Simulation summary

r2SCAN on HSE06 geometries predicts that tantalum replacing hafnium complexed with zirconium replacing hafnium (Ta_Hf–Zr_Hf) in ferroelectric orthorhombic HfO2 (charge -1, spin 1, about C1 symmetry, nucleus: O with 2 Hf at 2.03 to 2.10 Å and 1 Zr at 2.16 Å, 3.56 Å from the atom with the most spin) (remark: the electron may be partly the host's own; in a test radical the isotropic part was over 25% off the all-electron value) has a ¹⁷O isotropic hyperfine coupling constant of -6.38 MHz and an electron–nuclear dipolar coupling constant T for ¹⁷O (A∥ = A_iso + 2T) of -1.40 MHz. r2SCAN on HSE06 geometries predicts that rhodium replacing aluminum (Rh_Al) in alpha-Al2O3 (R-3c) (charge +2, spin 1, about C1 symmetry, nucleus: O with 1 Rh at 1.84 Å and 3 Al at 1.93 to 2.11 Å, 1.84 Å from the atom with the most spin) (remark: in a test radical the isotropic part was over 25% off the all-electron value) has a ¹⁷O isotropic hyperfine coupling constant of -19.1 MHz and an electron–nuclear dipolar coupling constant T for ¹⁷O (A∥ = A_iso + 2T) of -11.7 MHz.